Calculated properties

At the DD-PBE0 level, interstitial oxygen in amorphous InGaZnO4 quenched at 3 K/ps (at a site where it rests at charge 0 as a peroxide ion, with O bonded to Ga at 2.06 Å, In at 2.37 Å, In at 2.44 Å, and O bonded to Ga at 1.86 Å, In at 2.44 Å, Fermi level at the conduction band minimum, against ½O2) (remark: a learned potential made the glass; not checked against measurements, and a related check on crystals missed; one site in one model; includes a lasting rearrangement of the glass) shows an E_form, charge state 0 of 0.78 eV.

According to transition-state theory on optB88-vdW//r2SCAN+rVV10, the reaction SiH4 → SiH3* + H* (opening one of the surface's Si-Si bonds) on Si(100)-(2×1), with one H on each dimer atom (1.18 nm² cell, gas at 10 Pa) (remark: r2SCAN+rVV10 missed its lab check on sticking probabilities) has an Arrhenius activation energy of the reaction from the adsorbed state at 250 °C of 2.24 eV, a lg(k/s⁻¹) for the reaction starting from the adsorbed state, 250 °C of -9.4, a log10 of the reverse rate constant in s⁻¹ at 250 °C of -9.0 and a log10 of the reaction probability per surface collision at 250 °C of -21.8.

At the HSE06 on r2SCAN geometries level, a Zn atom (neighbours O at 1.97, 2.01 and 2.03 Å; H at 1.61 Å; nearest metal Ga at 3.05 Å; 1.61 Å from the defect) at an O vacancy holding two H (charge +2; as one H on metal and a hydroxyl; the missing O was bonded to 2 In, 1 Ga and 1 Zn; nearest metals Zn at 1.9 Å, In at 2.2 Å, Ga at 2.4 Å, In at 2.6 Å and Zn at 3.2 Å) in amorphous In-Ga-Zn oxide (In:Ga:Zn = 2:1:2) (remark: such values missed their lab check; a learned potential made the glass) shows a C_Q (e²qQ/h) of ⁶⁷Zn of -20.0 MHz and an EFG asymmetry parameter η of 0.83.

At the r2SCAN+rVV10 level, the reaction O-[C3H7Cl2Si]* + HfCp(NMe2)3 → O-Hf(C5H5)(NMe2)2* + [C3H7Cl2Si]NMe2* (HfCp(NMe2)3 = (cyclopentadienyl)tris(dimethylamido)hafnium) at a full inhibitor layer of trichloro(propyl)silane (bound by Si(nPr)Cl3 + H* → SiC3H7Cl2* + HCl; 2.5 per nm²), less one molecule per cell, on OH-terminated amorphous HfO2 (6.7 OH nm⁻²) (1.19 nm² of surface per supercell) (remark: one patch of a glass that a learned potential made) shows a reacting Si···N separation at the transition state of 1.83 Å, a reacting Hf···O separation at the transition state of 2.19 Å, a reacting Si···O separation at the transition state of 2.46 Å and a reacting Hf···N separation at the transition state of 2.51 Å.

At the RPBE//rev-vdW-DF2 level, the reaction Rh(acac)(cod)* → Rh(cyclo[CH2CH2CHCHCH2CHCHCH])(acac)* + H* on Rh(111) (acac: acetylacetonate, cod: 1,5-cyclooctadiene) (remark: this method puts whole depositions too far uphill) shows a reaction energy with each species adsorbed separately of 0.23 eV.

According to r2SCAN-D4//ωB97X-D3(BJ), the gas-phase dissociation GaMe2(SH) → GaMe(SH) + CH3 (remark: not checked against measurements) has a ΔE_diss(0 K) of 2.93 eV.

According to ωB97M-V/SMD//B3LYP-D4, the third transition state in the aqueous cleavage of the Si-N bond of Si(NH2)(OH)2-N(SiH3)2 (a cluster model of silicon nitride) by water (3 further explicit waters, in pure water, associative path; at this point: Si-N breaks and H transfer) has a Si-N Wiberg bond order (bond to the leaving group) of 0.34, an IAO-derived charge of the silicon center of 1.83 e and an IAO atomic charge on the departing N atom of -1.12 e.

At the ωB97X-D3(BJ) level, gaseous Rh(iPr-amd)(CO) (name: carbonyl(N,N'-diisopropylacetamidinato)rhodium) shows a ZPE of 6.928 eV.

At the r2SCAN+rVV10 level, orthorhombic antipolar HfO2 (space group No. 61, Pbca) containing samarium on 12.5% of its cation sites and charge-balancing oxygen vacancies on 3.12% of its O sites (zero stress, one Hf28Sm4O62 special quasirandom structure (SQS)) (remark: not checked against measurements) shows a ΔE vs. Pca2_1 of -5.6 meV per formula unit.

At the r2SCAN+rVV10 level, pseudomorphic Re on Rh(110) (2 monolayers) (remark: the slab's magnetism may be an artefact) shows an electronic work function (EWF) of 4.75 eV, a d_min between first-ML atoms and substrate Rh of 2.64 Å, a net Bader charge per atom of the first layer of 0.27 e, a magnitude of the topmost atomic layer's Hirshfeld magnetic moment per atom (spin only) of 0.01 μ_B and a top-layer d-band center, εd − EF of -0.86 eV.

At the r2SCAN+rVV10 level, wurtzite Al0.75Sc0.25N with Ge on 6.25% of the cation sites and compensating vacancies on 2.08% of the cation sites (stress-free, one quasi-random Al32Sc12Ge3N48 cell) shows an open-circuit longitudinal sound velocity along the c axis of 9.01 km/s.

At the B2GP-PLYP-D3(BJ)//ωB97X-D3(BJ) level, the gas-phase ion-pair formation e⁻ + SnH2(C2H4) → SnH(C2H4)⁺ + H⁻ + e⁻ (remark: not checked against measurements) shows a minimum energy thermochemically required for the reaction at 0 K of 8.54 eV.

According to HISS, F interstitial in 10:1:1 (In:Ga:Zn) amorphous In-Ga-Zn oxide (fluoride bridging three In atoms when the charge is -1, In–F bonds 2.14 Å, 2.52 Å and 2.54 Å long, EF at the conduction band bottom, F chemical potential taken from ½F2) (remark: a learned potential made the glass; not checked against measurements; one site in one model) has an E_form, charge state -1 of -3.78 eV.

According to r2SCAN+rVV10, the reaction pyridine → C5H4N* + H* (by C-H scission) on Cu(111) (clean surface) (0.88 nm² of surface per supercell) (remark: this method missed its lab check on barriers) has an activation energy from the adsorbed state of 1.07 eV and a saddle-point energy relative to the isolated reactants of 0.09 eV.

At the r2SCAN on PBEsol geometries level, randomly placed H atoms on N sites in TaN (space group Fm-3m) (2.9 per 100 lattice sites, or 6% of the N sites) (remark: the perfect host distorts too) shows an electronic density of states at the Fermi energy, N(EF) of 0.29 states/(eV atom).

At the ωB97M-V//ωB97X-D3(BJ) level, gaseous InMe2(PH3) (name: dimethyl(phosphine)indium) shows an In 5p character of the excess-electron orbital in the fragmented anion of 35 %, an In 5s character of the excess-electron orbital in the fragmented anion of 32 %, a C 2p character of the excess-electron orbital in the fragmented anion of 19 %, a H 1s character of the excess-electron orbital in the fragmented anion of 5 %, a C 2s character of the excess-electron orbital in the fragmented anion of 4 % and an excess-electron orbital weight outside the occupied shells of the isolated atoms (dissociated anion) of 6 %.

At the LAK on r2SCAN geometries level, an O atom (neighbours Ga at 1.90 Å (which has 4 O), Zn at 1.95 Å (3 O), Zn at 2.03 Å (4 O), Zn at 2.14 Å (4 O); 3.86 Å from the defect) at an O vacancy holding one H (charge 0; as H on metal; the missing O was bonded to 2 Ga and 1 Zn; nearest metals Ga at 1.6 Å, Ga at 1.9 Å, Zn at 2.5 Å, Zn at 3.0 Å and Zn at 3.3 Å) in amorphous ternary oxide containing gallium and zinc in a mole ratio of 1 to 1 (remark: not checked against measurements; a learned potential made the glass; this form is never the stable one in HSE06) shows an A_iso(¹⁷O) of -30.0 MHz, a ¹⁷O HFC tensor principal value of least magnitude of -21.3 MHz, a ¹⁷O hyperfine principal value (intermediate in magnitude) of -21.5 MHz and a principal ¹⁷O hyperfine coupling constant of largest magnitude of -47.3 MHz.

At the RPBE level, the Si adatom on the C49 ZrSi2(001) slab ending in a mixed Si–Zr layer (unreconstructed surface) (remark: not checked against measurements; this ideal face wouldn't be stable in equilibrium) shows an effective formation energy with chemical potentials set by the stoichiometric bulk crystal at 300 °C of -0.71 eV.

According to r2SCAN+rVV10, wurtzite-type AlN with boron substituted on 16.7% of the cation sites ((0001) epitaxial film, biaxial strain of +2%, alloy modelled by one Al40B8N48 SQS, spatially uniform P reversal passing through hexagonal BN-like layers) (remark: this method missed its lab check; real films switch at far lower fields) has an intrinsic coercive field for forward switching, from the steepest slope of the energy path of 31.9 MV/cm and an intrinsic coercive field from the maximum slope of the switching path, backward of 31.7 MV/cm.

At the LAK ΔSCF on r2SCAN geometries level, an O atom (bonded to 4 Hf at 2.09 to 2.58 Å; 2.4 Å from the defect's centre; 4.0 Å into the amorphous HfO2 from the electrode's outer plane) at an O vacancy (4.5 Å into the amorphous HfO2 from the electrode's outer plane) in a stack of junction of amorphous HfO2 and amorphous SiO2 between TiN(001) slabs with its oxygen content raised by 1.7 atoms per square nanometer (remark: atoms' shifts narrowly missed their lab check; one small model of the interface; a lower structure may be missing; the shift's zero is unsure by a few tenths of an eV) shows an O 1s binding energy shift with respect to the average in defect-free amorphous HfO2 at 3–5.5 Å from the metal of -0.10 eV.

According to r2SCAN+rVV10, (ethylcyclopentadienyl)(pyrrolyl)ruthenium adsorbed on OH-terminated amorphous SiO2 (4.1 OH nm⁻²) (1.45 nm² of surface per supercell) (remark: one patch of a glass that a learned potential made; the slab has a lower form) has a Δμz of the cell on adsorption, with z along the outward normal and positive meaning positive end outward of 0.29 e Å, a zero-point energy correction to the adsorption energy of 0.03 eV and a molar entropy of adsorption (harmonic) at 250 °C and 1 bar of -207 J/(mol K).

According to optB88-vdW//rev-vdW-DF2, N2 adsorbed on the Hf/N-terminated HfN(100) surface (remark: the same calculation in rev-vdW-DF2 missed its lab check; the program warned about an electronic state) has an adsorption energy, with more negative values meaning stronger binding of -0.75 eV and a formation energy relative to NH3(g) and H2(g) of 0.80 eV.

According to scalar-relativistic r2SCAN, an isolated pair of neutral B and K atoms (lowest electronic state found) has a relative energy E_rel of the second-lowest vs. the lowest electronic configuration found at 0.07 Å of 0.74 eV, a relative energy E_rel of the second-lowest vs. the lowest electronic configuration found at 0.1 Å of 0.51 eV, a relative energy E_rel of the second-lowest vs. the lowest electronic configuration found at 0.125 Å of 0.59 eV, a relative energy E_rel of the second-lowest vs. the lowest electronic configuration found at 0.2 Å of 0.43 eV, a relative energy E_rel of the second-lowest vs. the lowest electronic configuration found at 0.25 Å of 0.52 eV and a relative energy E_rel of the second-lowest vs. the lowest electronic configuration found at 0.45 Å of 0.82 eV.

According to rev-vdW-DF2//r2SCAN+rVV10, the reaction Ti(NMe2)4 → C8H23N4Ti* + H* (by C-H scission; Ti(NMe2)4 = tetrakis(dimethylamido)titanium) at a full inhibitor layer of (dimethylamino)trimethylsilane (bound by SiMe3(NMe2) → SiC5H14N* + ½ H2; 1.9 per nm²), less one molecule per cell, on Ru(0001) (clean surface) (1.57 nm² of surface per supercell) (remark: not checked against measurements; the inhibitors move aside, over an unknown barrier) has an energy change of reaction from isolated reactants to adsorbed products of -2.68 eV.